We ran r²SCAN+rVV10 on ZrCp(NMe2)3 adsorbed on amorphous HfO2 with 6.7 F per nm² (coverage 0.84 per nm², intact) (remark: one small patch, and a learned potential made the glass; the surface is metastable, as it has a lower form) and found that its surface distortion energy is 0.58 eV, its adsorbate deformation energy is 1.47 eV, its interaction energy between the deformed adsorbate and the deformed surface is -4.58 eV and its nonlocal correlation contribution to the adsorption energy (dispersion) is -1.13 eV.
When AsH3 adsorbed on bare GaAs(110) (coverage 0.74 per nm², intact) is calculated with r²SCAN+rVV10, the surface distortion energy is 0.10 eV, the adsorbate deformation energy is 0.09 eV, the interaction energy between the deformed adsorbate and the deformed surface is -0.85 eV, the nonlocal correlation contribution to the adsorption energy (dispersion) is -0.18 eV, the adsorption ΔZPE is 0.06 eV and the highest adsorbate harmonic frequency is 2266 1/cm.
When Hf(NMe2)4 adsorbed on bare tetragonal SrTiO3(001), SrO-ended (undissociated, 0.83 molecules/nm²) is calculated with r²SCAN+rVV10 (remark: the real surface's reconstruction is left out), the surface distortion energy is 0.92 eV, the adsorbate deformation energy is 3.10 eV, the interaction energy between the deformed adsorbate and the deformed surface is -6.97 eV and the nonlocal correlation contribution to the adsorption energy (dispersion) is -0.94 eV.
We ran r²SCAN+rVV10 on hexafluoroacetylacetone in its enol form on a pristine MgO(100) surface (undissociated, 0.71 molecules/nm²) (remark: at best metastable, as a reacted form is lower in r2SCAN+rVV10; a bond of the surface opens) and found that its surface distortion energy is 1.21 eV, its adsorbate deformation energy is 2.02 eV, its interaction energy between the deformed adsorbate and the deformed surface is -4.64 eV and its nonlocal correlation contribution to the adsorption energy (dispersion) is -0.54 eV.